compound	symmetry	system	method	remark	result
gas-phase dissociative ionization e⁻ + TMDSO → CH3SiHOSiH(CH3)2 + CH3⁺ + 2 e⁻	-	parent molecule: 1,1,3,3-tetramethyldisiloxane	PBE0-D3(BJ)//ωB97X-D3(BJ)	not checked against measurements	thermochemical reaction threshold ΔE(0 K) 13.81 eV
pre-reaction complex of the gas-phase insertion InF₃ + SiCl₂ → In(SiCl₂F)F₂	-	total electron spin 0	PBE0-D3(BJ)//ωB97X-D3(BJ)	not checked against measurements	ΔH(298 K) relative to separated reactants -156.5 kJ mol⁻¹
polar orthorhombic Hf₀.₅Zr₀.₅O₂ (space group 29) with cation-site La at 6.25% and compensating O vacancies on 1.56% of the O sublattice	-	on a (001) polar-phase template at -2% epitaxial strain, in its own energetically favored orientation, one Hf₁₅Zr₁₅La₂O₆₃ quasirandom configuration	HSE06 on r2SCAN+rVV10 geometries	not checked against measurements	theoretical energy gap (counting any defect levels) 5.09 eV
orthorhombic Mo₂C	Pbcn	H trapped at a vacancy of C, H adjacent to 6 Mo, relative to the defect-free crystal and gas-phase H₂, pure C as reservoir for the removed C	r2SCAN+rVV10 on rescaled r2SCAN geometries	not checked against measurements	E_sol (no ZPE) 0.54 eV; ΔE_sol (with r2SCAN ZPE correction) 0.57 eV
YAG (Y₃Al₅O₁₂)	Ia-3d	Ga(Y)	DD-RSH-CAM	a charge may not be stable; the carriers may be the host's own; the host's gap may be too wide	(2+/3+) charge transition level above the VBM 1.39 eV; (2+/3+) charge transition level below the CBM 6.70 eV; (+/2+) charge transition level above the VBM 1.50 eV; (+/2+) charge transition level below the CBM 6.59 eV
AlN (wurtzite), Sc content 25% of cation sites	-	(0001) film, equibiaxial strain +1%, one SQS realization, cell contents Al₃₆Sc₁₂N₄₈	r2SCAN+rVV10	this method missed its lab check	high-frequency dielectric constant perpendicular to the c axis 4.81; high-frequency relative permittivity ε∞ along c 5.04
amorphous-phase HfO₂, θ(F) = 6.7 nm⁻²	-	reaction Hf(CO)* + CO(g) → Hf(CO)2* at a top Hf atom (originally bonded to 5 F and 1 O), surface unit cell of 1.19 nm²	rev-vdW-DF2//r2SCAN+rVV10	not checked against measurements; a state may be metastable; one patch of a glass that a learned potential made; the surface is metastable, as it has a lower form	reaction energy for uptake of the ligand 0.12 eV
uncovered (111) face of copper	-	Cl atom (bonded to 3 Cu of the surface) of the adsorbed product of the step SiH2Cl2 → SiH2Cl* + Cl*, coverage = 1.14/nm2	PBEsol ΔSCF on r2SCAN+rVV10 geometries	not checked against measurements; the product may have lower forms	Cl 2p3/2 XPS chemical shift referenced to Cl bonded to Si in the free SiH₂Cl₂ molecule after addition of the adsorbate-free surface's work function -3.13 eV
gas-phase dissociative electron attachment e⁻ + SnMeCl2 → SnMeCl + Cl⁻	-	-	r2SCAN-D4//ωB97X-D3(BJ)	not checked against measurements	thermochemical reaction threshold ΔE(0 K) -0.86 eV
Ta-covered Al₃Ta(110) surface with Al termination (atomic Ta adlayer)	-	1.4 nm² surface supercell	rev-vdW-DF2	not checked against measurements; lies above a mixture of thinner and denser layers in rev-vdW-DF2	mean formation energy per adsorbate at 2.9 per nm², against Ta(s) 1.21 eV; mean formation energy per adsorbate at 4.3 per nm², against Ta(s) 1.35 eV; mean formation energy per adsorbate at 7.2 per nm², against Ta(s) 1.07 eV; mean formation energy per adsorbate at 8.6 per nm², against Ta(s) 0.91 eV; mean formation energy per adsorbate at 11.5 per nm², against Ta(s) 0.91 eV; mean formation energy per adsorbate at 12.9 per nm², against Ta(s) 0.87 eV
Lu-Nb co-doped m-ZrO₂ (P21/c), 12.5 cat% Lu and 12.5 cat% Nb	-	relaxed lattice parameters and positions (zero stress), one Zr₂₄Lu₄Nb₄O₆₄ SQS, no configurational averaging	HSE	-	mean static dielectric constant at fixed strain 20.4; smallest principal value of εr^S (static) 16.7; median principal value of the static relative permittivity tensor, constant strain 21.1; largest principal static dielectric constant at fixed strain 23.4
CoCl₂(a) + Si(CH₃)₃(a) → CoCl(a) + SiCl(CH₃)₃(a) on a Co(0001) surface	-	-	harmonic transition-state theory on RPBE//rev-vdW-DF2	the saddle is only one stage's, and another may be higher; DFT didn't follow the whole path	log10 of the forward rate constant in s⁻¹ at 200 °C, per site at unit coverages -3.1; log10 of the forward rate constant in s⁻¹ at 300 °C, per site at unit coverages -0.5; log10 of the forward rate constant in s⁻¹ at 400 °C, per site at unit coverages 1.4; log10(k_rev/s⁻¹) at 300 °C, per site at unit coverages -0.2
AlH2Cp adsorbed on Al/Ni-terminated NiAl(110)	-	-	detailed balance with unit sticking on r2SCAN+rVV10//rev-vdW-DF2	the same calculation in rev-vdW-DF2 missed its lab check on binding energies; some starts fell apart, so it may be short-lived	base-10 logarithm of the desorption rate constant in s⁻¹ at 200 °C -9.4; base-10 logarithm of the desorption rate constant in s⁻¹ at 300 °C -4.9; base-10 logarithm of the desorption rate constant in s⁻¹ at 400 °C -1.7
amorphous In-Zn oxide (In:Zn = 2:1)	-	Zn atom (bonded to 4 O at 1.94 to 2.00 Å), defect-free, quenched sample 1	HSE06 on r2SCAN geometries	such values missed their lab check; a learned potential made the glass; the sign means little, as η is near 1	QCC C_Q for Zn-67 -20.4 MHz
amorphous Ga2O3	-	Ga atom (bonded to 4 O and 1 H; to 5 O without the defect; 1.73 Å from the defect) at an O vacancy holding one H (charge +1; as H on metal; the missing O was bonded to 3 Ga; nearest metals Ga at 1.7 Å, Ga at 1.8 Å, Ga at 2.4 Å, Ga at 3.0 Å and Ga at 3.1 Å)	LAK on r2SCAN geometries	such values missed their lab check; a learned potential made the glass; includes a lasting rearrangement of the glass	⁷¹Ga C_Q 20.8 MHz
a-Si₃N₄ surface bearing 4.3 NH₂ groups and 4.3 NH groups per nm²	-	reaction N-H* + HfCp(NMe2)3 → N-Hf(C5H5)(NMe2)2* + HNMe2 (HfCp(NMe2)3 = (cyclopentadienyl)tris(dimethylamido)hafnium) at a full inhibitor layer of methanesulfonic acid (bound by MeSO3H + NH2* → CH3SO3* + NH3; 3.4 per nm²), less one molecule per cell,, 1.16 nm² surface unit cell	optB88-vdW//r2SCAN+rVV10	not checked against measurements; its edge-sharing tetrahedra may be unusually reactive; one patch of a glass that a learned potential made; the slab has a lower form	overall reaction energy, separated reactants to separated products 0.21 eV
hydroxylated ZrO₂(-111) in the monoclinic phase, with 4.5 bridging OH/nm²	-	tetrakis(dimethylamido)hafnium adsorbed on a full inhibitor layer of butanethiol (bound by BuSH + OH* → C4H9S* + H2O; 3.0 per nm²), less one molecule per cell,, 1.33 nm² surface unit cell	transition-state theory on r2SCAN+rVV10	not checked against measurements; with estimated vibrations	activation energy of non-dissociative desorption at 250 °C (Arrhenius) 1.42 eV; log10 of the prefactor of molecular desorption in s⁻¹ at 250 °C 25.1; log10(k_des/s⁻¹) for molecular desorption at 150 °C 8.2; log10(k_des/s⁻¹) for molecular desorption at 250 °C 11.4
am-InGaZnO₄	-	O atom (bonded to 1 In, 1 Ga and 1 Zn; 2.75 Å from the defect) at an O vacancy holding one H (charge -1; as H on metal; the missing O was bonded to 2 Ga and 1 Zn; nearest metals Zn at 1.6 Å, Ga at 1.8 Å, Ga at 1.9 Å, Zn at 3.2 Å and In at 3.3 Å)	r²SCAN	such values missed their lab check; a learned potential made the glass; it may ionize in a larger cell; metals trap two of the electrons, and in HSE06 such forms are almost never as stable as charge +1	¹⁷O C_Q 4.62 MHz; ηQ 0.36
clean (110) facet of W	-	reaction HfCp(NMe2)3 → C11H22HfN3* + H* (by C-H scission; HfCp(NMe2)3 = (cyclopentadienyl)tris(dimethylamido)hafnium) at a full inhibitor layer of CF3COOH (bound by CF3COOH → C2OF3* + O* + ½ H2; 3.4 per nm²), less one molecule per cell,, at a gas pressure of 10 Pa, in a 1.48 nm² simulation cell	transition-state theory on r2SCAN+rVV10	not checked against measurements; with estimated vibrations	kB T² d ln k/dT for the reaction from the adsorbed state at 250 °C 0.04 eV; log10 of the forward prefactor in s⁻¹ at 250 °C, with the adsorbed state as the initial state 13.1; decadic logarithm of the rate coefficient in s⁻¹ for reaction out of the adsorbed state at 250 °C 12.7; log10 of the fraction of impinging molecules that react at 250 °C 0.0
amorphous gallium-zinc oxide (1:2 Ga:Zn)	-	O atom (neighbours Zn at 1.90 Å (which has 4 O), Zn at 1.92 Å (4 O), Zn at 2.01 Å (4 O), Zn at 2.08 Å (3 O); 3.35 Å from the defect) at an O vacancy (charge +1; the missing O was bonded to 1 Ga and 2 Zn; nearest metals Zn at 1.7 Å, Ga at 1.9 Å, Zn at 2.5 Å, Zn at 3.4 Å and Zn at 3.4 Å)	HSE06 on r2SCAN geometries	a learned potential made the glass; this form is never the stable one in HSE06	l = 0 component of the spin population in the atom's PAW augmentation sphere 0.003 electrons; p-orbital spin population in the atom's PAW sphere 0.042 electrons
anatase TiO₂	-	Cu(Ti), charge +1, spin 2, about Cs symmetry, nucleus: Cu with 6 O at 1.94 to 2.04 Å, part of the defect and with the most spin	HSE	transition-metal guests' couplings missed their lab check; a lower, rearranged state exists; much of the isotropic part may be the PAW potential's error; the orbital term is left out, and may be large	Fermi contact contribution to the ⁶³Cu hyperfine coupling -162 MHz
breakup of the free negative ion CHFI⁻ into CHF and I⁻ fragments	-	-	ωB97M-V//ωB97X-D3(BJ)	not checked against measurements	fragmentation energy at 0 K 0.64 eV
amorphous In-Ga-Zn-O (In:Ga:Zn = 4:1:1)	-	O atom (neighbours Zn at 1.98 Å (which has 5 O), In at 2.13 Å (4 O), In at 2.16 Å (6 O), In at 2.22 Å (6 O); 2.96 Å from the defect) at an O vacancy (charge 0; the missing O was bonded to 2 In, 1 Ga and 1 Zn; nearest metals Ga at 1.3 Å, In at 2.0 Å, In at 2.4 Å, Zn at 2.5 Å and In at 3.5 Å), convolved with a 1 eV broadening function, energies calibrated on the observed peak of ZnO	r2SCAN with half a core hole	such values missed their lab check; a learned potential made the glass	O K-edge onset energy (σ = 0.25 Mb) 531.11 eV; intensity-weighted mean energy of the O K-edge absorption (528–548 eV) 538.73 eV; O K-edge XAS peak position (1st of 6 peaks) 533.2 eV; position of the 2nd of 6 oxygen K-edge absorption peaks 535.4 eV; O K-edge XANES peak position (peak 3 of 6) 537.2 eV; energy of the 4th of 6 peaks in the oxygen K-edge X-ray absorption spectrum 539.0 eV
the gas-phase reaction TiMe(NMe2)3 → TiMe(NMe2)2 + NMe2	-	-	a collision-limit estimate on r2SCAN-D4//PBE0-D3(BJ)	not checked against measurements	upper-limit estimate of log10(k∞ / s⁻¹) at T = 200 °C -15.9; upper-limit estimate of log10(k∞ / s⁻¹) at T = 300 °C -9.5; upper-limit estimate of log10(k∞ / s⁻¹) at T = 400 °C -5.0
reaction HCl* → Cl* + H* on Si-terminated C54-TiSi2(111) precovered with 10.3 Cl per nm²	-	1.36 nm² surface supercell	harmonic transition-state theory on r2SCAN+rVV10//rev-vdW-DF2	the same calculation in rev-vdW-DF2 missed its lab check on clean surfaces' barriers; the layer has a lower arrangement that the search missed; the surface itself rearranges; counts from the reactant's rearranged layer; may include a further rebuilding of the surface; the saddle is mainly another motion than the bond's breaking	log10 of the reactive uptake coefficient at 300 °C, excluding site blocking by the layer -6.5
gaseous Ti(OMe)2	-	name: dimethoxotitanium	binary-encounter-Bethe (BEB) theory on Hartree-Fock orbitals with an ωB97M-V threshold	not checked against measurements; Hartree-Fock's electronic state may differ from DFT's	electron-impact TICS at 8 eV 0.216 Å²; electron-impact TICS at 10 eV 0.495 Å²; electron-impact TICS at 12 eV 0.841 Å²; electron-impact TICS at 15 eV 2.01 Å²; electron-impact TICS at 20 eV 4.40 Å²; electron-impact TICS at 30 eV 8.12 Å²
neutral Ca atom interacting with a neutral Sr atom in vacuum	-	lowest-energy state found, with respect to the isolated atoms	scalar-relativistic LDA	not checked against measurements	potential energy of interaction with the atoms 0.25 Å apart 8198.6 eV; potential energy of interaction with the atoms 0.3 Å apart 5379.1 eV; potential energy of interaction with the atoms 0.35 Å apart 3746.0 eV; potential energy of interaction with the atoms 0.4 Å apart 2624.4 eV; potential energy of interaction with the atoms 0.45 Å apart 1856.3 eV; potential energy of interaction with the atoms 0.5 Å apart 1355.5 eV
reaction 2 MoO2Cl2(g) → Mo(s) + MoCl4(g) + 2 O2(g)	-	-	CCSD(T) with measured sublimation enthalpies	-	enthalpy of reaction at 298 K 9.43 eV
reaction MoOF₄(g) → MoF₄(g) + O(g)	-	-	r2SCAN-D4//ωB97X-D3(BJ)	not checked against measurements	bond dissociation energy at 0 K 6.31 eV
Ir(111)-(2×2)-O (θ = 1/4, fcc sites)	-	C atom (bonded to 3 H and Si; C-Si 1.90 Å) of intact adsorbed SiMe4, coverage = 0.98/nm2	PBEsol ΔSCF on r2SCAN+rVV10 geometries	its lab check passed, but had no case like this	binding energy Eb of the carbon 1s level with respect to the Fermi energy after calibration to one experimental line 283.15 eV
4H-SiC	P6₃mc	Mg(Si)–Si(C) pair, 4H polytype, charge 0, C3v symmetry, local vibrational mode: the highest of 2, mostly of atoms other than the defect's Mg, 2-fold degenerate, in a phonon gap	RPBE at r2SCAN's lattice	its lab check passed, but had no case like this	harmonic wavenumber 689 cm⁻¹
the reaction RhCl* → Rh* + Cl* on Rh(211) precovered with 7.5 O per nm²	-	1.07 nm² cell	optB88-vdW//rev-vdW-DF2	this method puts whole depositions too far uphill; the layer rearranges into a higher form than its reference, and a lower one may exist	reaction energy with each species adsorbed separately 0.38 eV